Relaxed structures from a DFT study of Mg on Si's site next to S on C's site in SiC (P63mc); 4H polytype, on the quasi-cubic site of C and the quasi-cubic site of Si

They can include metastable forms, forms that only their symmetry keeps from distorting, and reference structures, such as a clean host or a free molecule. Many lattices were held, and may come from another functional. Learned potentials proposed many of the starting structures, and made any amorphous part.

A supercell with the defect (79 C, 1 Mg, 1 S and 79 Si atoms, charge +1, net moment 1 μB), relaxed in HSE06:
160
Lattice="-6.1558 10.6622 0 7.6948 -2.6655 -10.0772 -12.3116 -5.3311 0" pbc="T T T"
Si -1.495 2.65 -10.075
C -6.151 -5.313 -8.188
C -3.098 -5.326 -8.189
C -7.692 -2.668 -8.187
C -4.614 -2.658 -8.19
C -1.539 -2.665 -8.188
C 1.523 -2.64 -8.193
C 4.64 -2.636 -8.193
C -9.213 0.001 -8.189
C -6.156 -0.016 -8.188
C -3.076 0.005 -8.187
C -0.001 0.001 -8.19
C 3.077 0.001 -8.192
C -4.638 2.635 -8.189
C -1.518 2.642 -8.183
C -10.773 2.667 -8.188
C -7.701 2.664 -8.192
C 1.545 2.667 -8.189
C -6.196 5.333 -8.196
S -3.078 5.319 -8.241
C 0.043 5.337 -8.19
Si -4.626 -6.218 -7.559
Si -0.009 -3.551 -7.551
Si -6.149 -3.543 -7.554
Si -3.085 -3.55 -7.557
Si -7.691 -0.898 -7.555
Si -4.615 -0.892 -7.553
Si -1.54 -0.889 -7.558
Si 1.528 -0.864 -7.556
Si 4.631 -0.855 -7.562
Si -6.184 1.744 -7.557
Si -9.237 1.775 -7.558
Si 3.082 1.776 -7.561
Si -7.736 4.441 -7.563
Si 1.581 4.442 -7.555
Si -3.079 1.769 -7.547
Si 0.024 1.753 -7.549
Si -4.834 4.324 -7.476
Si -1.321 4.331 -7.471
Si 0.012 7.116 -7.546
Si -3.073 7.348 -7.483
C -7.701 -6.217 -5.669
C -9.24 -3.558 -5.671
C -3.081 -3.55 -5.659
C -6.154 -3.549 -5.656
C -10.766 -0.889 -5.66
C -7.696 -0.891 -5.663
C -4.616 -0.889 -5.656
C -1.539 -0.887 -5.666
C 1.534 -0.887 -5.662
C -12.312 1.778 -5.654
C -9.236 1.776 -5.662
C -6.161 1.776 -5.668
C -3.079 1.786 -5.662
C 0.001 1.774 -5.658
C -10.778 4.442 -5.665
C -7.699 4.44 -5.67
C -6.151 7.104 -5.664
C -4.639 4.43 -5.638
C -1.516 4.434 -5.634
C -3.077 7.128 -5.643
Si -6.163 -5.33 -5.054
Si -9.233 5.331 -5.055
Si -10.77 -2.667 -5.035
Si -7.704 -2.669 -5.05
Si -4.616 -2.662 -5.017
Si -1.534 -2.666 -5.048
Si -12.288 0.009 -5.015
Si -9.227 0 -5.034
Si -6.158 0.001 -5.046
Si -3.076 0.005 -5.045
Si -0.003 -0.001 -5.031
Si 3.074 0.003 -5.038
Si -4.623 2.647 -5.019
Si -1.534 2.65 -5.016
Si -13.836 2.679 -5.021
Si -10.769 2.669 -5.037
Si -7.699 2.665 -5.04
Si -6.176 5.337 -5.021
Si -3.077 5.331 -5.046
Si -4.63 8.008 -5.02
C -9.24 -5.334 -3.151
C -10.781 -2.667 -3.15
C -7.721 -2.675 -3.175
C -6.159 0.017 -3.171
C -3.073 0.02 -3.171
C -7.693 2.667 -3.154
C -12.332 5.317 -3.174
C -9.216 5.322 -3.174
C -3.078 5.329 -3.163
C -7.67 7.989 -3.174
C -4.615 -2.659 -3.092
C -12.306 0.004 -3.139
C -9.234 0 -3.146
C -0.002 -0.001 -3.144
C -13.85 2.663 -3.145
C -10.771 2.667 -3.147
C -4.619 2.662 -3.142
C -1.539 2.668 -3.142
C -6.155 5.33 -3.142
C -4.611 7.996 -3.144
Si -10.777 6.16 -2.58
Si -10.776 -4.442 -2.517
Si -7.703 -4.441 -2.532
Si -12.312 -1.774 -2.514
Si -9.247 -1.778 -2.518
Si -6.225 -1.747 -2.541
Si -3.005 -1.739 -2.53
Si -13.85 0.886 -2.519
Si -10.767 0.892 -2.512
Si -7.696 0.894 -2.521
Si -4.615 0.882 -2.523
Si -1.535 0.895 -2.509
Si -12.313 3.547 -2.521
Si -15.385 3.555 -2.516
Si -9.229 3.552 -2.528
Si -6.157 3.552 -2.517
Si -3.079 3.552 -2.518
Si -7.691 6.225 -2.526
Si -4.613 6.22 -2.519
Si -6.145 8.885 -2.511
C -6.374 -1.668 -0.709
C -10.775 5.922 -0.723
C -9.014 9 -0.705
C -10.774 -4.438 -0.622
C -12.321 -1.761 -0.623
C -9.286 -1.777 -0.622
C -13.855 0.879 -0.626
C -10.773 0.896 -0.619
C -7.711 0.916 -0.625
C -4.613 0.884 -0.628
C -1.518 0.931 -0.617
C -12.326 3.522 -0.624
C -9.226 3.541 -0.629
C -15.373 3.555 -0.623
C -6.151 3.558 -0.623
C -3.082 3.556 -0.625
C -13.859 6.223 -0.632
C -7.681 6.228 -0.628
C -4.606 6.22 -0.624
C -6.1 8.884 -0.618
Mg -10.761 8.008 -0.52
Si -10.801 -2.662 -0.004
Si -7.738 -2.651 -0.027
Si -13.847 -2.645 -0.003
Si -12.312 0.006 -0.003
Si -9.24 0 -0.005
Si -6.168 0.011 -0.022
Si -3.046 0.012 -0.029
Si 0.003 0.002 -0.006
Si -13.859 2.646 -0.002
Si -16.902 2.665 -0.003
Si -10.774 2.665 0
Si -7.683 2.672 0
Si -4.616 2.661 -0.009
Si -15.398 5.33 -0.008
Si -12.355 5.293 -0.007
Si -6.144 5.333 -0.005
Si -3.078 5.325 -0.001
Si -7.655 8.022 -0.026
